[HSE] AlVO4 (R-3): calculated smallest direct gap = 4.55 eV
[r²SCAN+rVV10] Cs2CdSnSe4 (C2/c), temperature: 300: LTC in the direction of easiest heat flow at 300 K from the phonon Boltzmann equation at the r2SCAN level = 0.34 W/m-K, mean κ_lat at 300 K with no phonon–isotope scattering (r2SCAN phonon BTE) = 0.30 W/m-K, r2SCAN BTE 4ph share of heat-carrying phonon scattering at T = 300 K = 22.1 %, κ-weighted median phonon MFP (r2SCAN, BTE, 300 K) = 21.6 nm, aa component of the lattice thermal conductivity tensor at 300 K (BTE with r2SCAN force constants) = 0.34 W/m-K, phonon thermal conductivity along b at 300 K from r²SCAN Boltzmann transport calculations = 0.32 W/m-K
[r²SCAN] ScMnFe4 (F-43m): mass per unit volume = 6.39 g/cm³, energy relative to competing phases = 71 meV/atom, cohesive energy per atom = 4.33 eV/atom, Fermi-level density of states = 1.28 per eV per atom
[r²SCAN's bands fitted to HSE06's (with spin-orbit coupling)] TaCoGe (F-43m), temperature: 300, bands: hse06, carriers: holes, doping: 19: input bandgap (HSE06+SOC) = 1.72 eV